Task: estimate the HSE06 ΔSCF on r2SCAN+rVV10 geometries result for a surface Hf atom (bonded to 6 O, and to Cl of the adsorbate; 3.1 Å below the adsorbate-free surface's top heavy atom) beside intact adsorbed InCl3 on amorphous HfO2 with 6.7 OH per nm² (coverage 0.84 per nm²) (remark: its lab check passed, but had no case like this; one small patch, and a learned potential made the glass; less sure for a transition metal in a compound).
Answer: E<sub>B</sub>(Hf 4f7/2) − E<sub>B</sub>(substrate Hf 4f7/2) 0.68 eV

Task: estimate the PBEsol ΔSCF on r2SCAN+rVV10 geometries result for a Hf atom (bonded to 4 Cl, and to 2 O of the surface) of intact adsorbed HfCl4 on hydroxylated anatase TiO2(001), with 4.7 terminal OH per nm² (coverage 0.78 per nm²) (remark: not checked against measurements; the real surface's full reconstruction is left out; less sure for a transition metal in a compound).
Answer: ΔBE(Hf 4f7/2) vs. gas-phase HfCl<sub>4</sub> (reference Hf bonded to 4 Cl) -1.46 eV